Computed values

[HSE06-D3(BJ)//r2SCAN+rVV10] fluorinated monoclinic HfO₂(1̄11) surface at a F coverage of 18.3 nm⁻², reaction Hf* + F* + Si(CH3)3(OCH3)(g) → Hf(OCH3)* + SiF(CH3)3(g) at a top Hf atom (originally bonded to already come out onto the surface, 6.3 Å from its site, and has 6 F), in a rebuilt form of the surface, 1.31 nm² cell (remark: not checked against measurements; includes a rearrangement of the surface; the surface has many rebuilt forms, and lower ones may exist; the surface is metastable, as it has a lower form): energy of reaction for ligand uptake = -0.44 eV
[RPBE//r2SCAN+rVV10] fluorinated α-Al₂O₃(0001) with 10.2 F/nm², reaction Al* + F* + SiBr4(g) → AlBr* + SiFBr3(g) at a top Al atom (originally bonded to 3 F and 3 O), in a rebuilt form of the surface, 1.37 nm² cell (remark: not checked against measurements; the starting site has a lower form; the surface has many rebuilt forms, and lower ones may exist): energy of reaction for ligand uptake = -0.12 eV
[RPBE//r2SCAN+rVV10] α-AlF₃(011̄2) carrying one AlF₃ adspecies, reaction AlCl* + F* + SiCl4(g) → AlCl2* + SiFCl3(g) at the added Al atom (originally bonded to 5 F), 1.92 nm² cell (remark: not checked against measurements; a state may be metastable): energy of reaction for ligand uptake = 0.07 eV